triclinic C16H12BrN3S (P-1, triclinic) by r²SCAN+rVV10 → electron density of states mass 5.4 m_e, effective density of conduction states at 300 K 3.1e+20 per cm³, distance to the next conduction band 0.10 eV, hole mass 4.3 m_e, hole density of states mass 3.8 m_e, effective density of valence states at 300 K 1.8e+20 per cm³